DFT results

Formula & Symmetry & Functional & States at the Fermi level per eV per atom of its element (Cr 3d) & States at the Fermi level per eV per atom of its element (Rh 4d) & States at the Fermi level per eV per atom of its element (Ag 4d) & States at the Fermi level per eV per atom of its element (Ga 4s) & States at the Fermi level per eV per atom of its element (Ga 4p) \\
\hline
CrRh4AgGa2 & P4/mmm & r2SCAN meta-GGA & 0.42 & 0.47 & 0.075 & 0.016 & 0.068 \\